First-principles data

| compound | symmetry | method | longitudinal sound velocity vl (polycrystalline) [km/s] | polycrystalline transverse sound velocity [km/s] | ΘD (elastic) [K] |
|---|---|---|---|---|---|
| NiWTa | Ima2 | PBEsol | 5.290 | 2.893 | 393.8 |